Computed values

breakdown of Co(CH2CHCH2)(CO)3 already adsorbed on Co/Si-terminated CoSi2(110) into Co(CO)3* and CH2CHCH2* | rev-vdW-DF2 (remark: this method puts whole depositions too far uphill; an adsorbed state has a lower form, perhaps behind a barrier) | reaction energy with each species adsorbed separately -2.60 eV
orthorhombic YF3, P_i center | DD-RSH-CAM (remark: a lower state may be missing; a further charge may be stable; this method missed its lab check) | q_max (stable charge states) 5 e